Crystal  Symmetry  Theory  Result
Li3La2PaSe6  C2/m, No. 12  r2SCAN+rVV10  magnitude of the Pa spin magnetic moment with spin-orbit coupling 0.97 Bohr magnetons
Ba2CaLaSe4  P2/m, No. 10  r2SCAN+rVV10  5p orbital population per Ba atom (occupied states) 6.0; mean energy of the filled barium 5p states measured from the Fermi level -14.45 eV; 5d orbital population per La atom (occupied states) 2.0; 4f orbital population per La atom (occupied states) 0.2; mean energy of the filled lanthanum 4f states measured from the Fermi level -3.23 eV; 4p orbital population per Se atom (occupied states) 5.2
Hf2CoAl8  P4/mmm, No. 123  r2SCAN  unscreened Drude plasma energy 4.57 eV; smallest principal value of unscreened ħω_p 2.46 eV; lowest plasmon frequency 17.09 eV; localised surface plasmon Q factor (−ε1/ε2) for 633 nm light 0.04; opaque-surface solar absorptance α_sol 41 %; daylight transmission at 10 nm thickness 26 %
MnCl2F  C2/m  HSE06  computed VBM–CBM gap 1.31 eV